Simulation summary

4H-SiC, H substitutional on C, 4H polytype, quasi-cubic (k) C site, charge +1, H relaxed off the site, no free-carrier scattering, averaged over directions by HSE06 (partly with r2SCAN force constants) + T-matrix and Boltzmann transport (remark: the same calculation in r2SCAN missed its lab check on dopants that give free carriers; the defect's scattering is probably a little low; from a small supercell, whose images affect the defect strongly; rough, as an atom is too loosely held to be harmonic) => κ$_{L}$ at 300 K with 1 × 10¹⁷ defects/cm³ 466 W m⁻¹ K⁻¹, lattice component of the thermal conductivity at 300 K with 1 × 10¹⁸ defects per cm³ 431 W m⁻¹ K⁻¹, κ$_{lat}$(300 K) at a defect concentration of 1×10¹⁹ cm⁻³ 302 W m⁻¹ K⁻¹, lattice thermal conductivity (LTC) with 1 × 10^20 defects/cm^3 at T = 300 K 122 W m⁻¹ K⁻¹